DFT results

amorphous InGaZnO4 of low density (5.53 g/cm³), O atom (bonded to 2 In and 1 Ga; 2.78 Å from the defect) at interstitial H (charge -1; as H on metal; nearest metals In at 1.9 Å, In at 2.0 Å, In at 3.6 Å, In at 3.7 Å and In at 3.7 Å); DFT-r2SCAN (remark: not checked against measurements; a learned potential made the glass; usually not the lowest form at this charge; without the cell's charged background, about 0.2 eV higher per unit of positive charge; with the core hole its sign may differ); ΔE_B(O 1s, initial state) with respect to the pristine-film O average: -0.59 eV; initial-state O 1s core-level binding energy shift relative to the same atom in the defect-free structure: -0.31 eV
amorphous 1:1:4 indium-gallium-zinc oxide, O atom (bonded to 1 Ga and 2 Zn; to 1 Ga and 3 Zn without the defect; 2.69 Å from the defect) at an O vacancy holding one H (charge +1; as H on metal; the missing O was bonded to 1 In, 1 Ga and 2 Zn; nearest metals Ga at 1.9 Å, Zn at 2.0 Å, In at 2.5 Å, Zn at 2.6 Å and Zn at 3.3 Å); DFT-r2SCAN (remark: not checked against measurements; a learned potential made the glass; without the cell's charged background, about 0.2 eV higher per unit of positive charge; with the core hole its sign may differ); ΔE_B(O 1s, initial state) with respect to the pristine-film O average: -0.01 eV; initial-state O 1s core-level binding energy shift relative to the same atom in the defect-free structure: 0.25 eV
amorphous indium-gallium oxide (1:2 In:Ga), O atom (bonded to 3 Ga; 1.74 Å from the defect) at an O vacancy (charge 0; the missing O was bonded to 1 In and 2 Ga; nearest metals Ga at 1.4 Å, Ga at 2.0 Å, In at 2.1 Å, Ga at 3.4 Å and Ga at 3.4 Å); DFT-r2SCAN (remark: not checked against measurements; a learned potential made the glass; with the core hole its sign may differ); ΔE_B(O 1s, initial state) with respect to the pristine-film O average: 0.56 eV; initial-state O 1s core-level binding energy shift relative to the same atom in the defect-free structure: 0.15 eV
amorphous indium-gallium oxide (2:1 In:Ga), O atom (bonded to 4 In; 3.32 Å from the defect) at an O vacancy holding one H (charge -1; as H on metal; the missing O was bonded to 2 In and 1 Ga; nearest metals In at 1.8 Å, In at 2.2 Å, Ga at 2.9 Å, Ga at 3.2 Å and Ga at 3.2 Å); DFT-r2SCAN (remark: not checked against measurements; a learned potential made the glass; it may ionize in a larger cell; metals trap two of the electrons, and in HSE06 such forms are almost never as stable as charge +1; without the cell's charged background, about 0.2 eV higher per unit of positive charge; with the core hole its sign may differ); ΔE_B(O 1s, initial state) with respect to the pristine-film O average: 0.03 eV; initial-state O 1s core-level binding energy shift relative to the same atom in the defect-free structure: -0.07 eV
amorphous indium-gallium oxide (1:5 In:Ga), O atom (bonded to 1 In and 2 Ga; 2.87 Å from the defect) at an O vacancy (charge +2; the missing O was bonded to 3 Ga; nearest metals Ga at 1.7 Å, Ga at 2.1 Å, Ga at 2.2 Å, Ga at 2.4 Å and Ga at 3.2 Å); DFT-r2SCAN (remark: not checked against measurements; a learned potential made the glass; without the cell's charged background, about 0.2 eV higher per unit of positive charge; with the core hole its sign may differ); ΔE_B(O 1s, initial state) with respect to the pristine-film O average: 0.47 eV; initial-state O 1s core-level binding energy shift relative to the same atom in the defect-free structure: 0.53 eV
amorphous indium-gallium oxide (1:1 In:Ga), O atom (bonded to 1 In and 2 Ga; 2.73 Å from the defect) at an O vacancy holding two H (charge +2; as one H on metal and a hydroxyl; the missing O was bonded to 1 In and 2 Ga; nearest metals Ga at 1.8 Å, Ga at 1.9 Å, In at 2.4 Å, Ga at 3.4 Å and In at 3.8 Å); DFT-r2SCAN (remark: not checked against measurements; a learned potential made the glass; without the cell's charged background, about 0.2 eV higher per unit of positive charge; with the core hole its sign may differ); ΔE_B(O 1s, initial state) with respect to the pristine-film O average: 0.33 eV; initial-state O 1s core-level binding energy shift relative to the same atom in the defect-free structure: 0.38 eV
amorphous gallium-zinc oxide (2:1 Ga:Zn), O atom (bonded to 2 Ga and 1 Zn; 3.31 Å from the defect) at an O vacancy holding one H (charge +1; as H on metal; the missing O was bonded to 3 Ga; nearest metals Ga at 1.8 Å, Ga at 2.0 Å, Ga at 2.3 Å, Ga at 3.3 Å and Zn at 3.4 Å); DFT-r2SCAN (remark: not checked against measurements; a learned potential made the glass; without the cell's charged background, about 0.2 eV higher per unit of positive charge; with the core hole its sign may differ); ΔE_B(O 1s, initial state) with respect to the pristine-film O average: 0.13 eV; initial-state O 1s core-level binding energy shift relative to the same atom in the defect-free structure: 0.02 eV
amorphous In-Ga-Zn oxide (In:Ga:Zn = 1:1:2), O atom (bonded to 4 Zn; 2.52 Å from the defect) at an O vacancy (charge +2; the missing O was bonded to 1 In, 1 Ga and 2 Zn; nearest metals Zn at 1.7 Å, In at 2.3 Å, Ga at 2.5 Å, Zn at 3.1 Å and Zn at 3.3 Å); DFT-r2SCAN (remark: not checked against measurements; a learned potential made the glass; includes a lasting rearrangement of the glass; without the cell's charged background, about 0.2 eV higher per unit of positive charge; with the core hole its sign may differ); ΔE_B(O 1s, initial state) with respect to the pristine-film O average: 0.67 eV; initial-state O 1s core-level binding energy shift relative to the same atom in the defect-free structure: 0.41 eV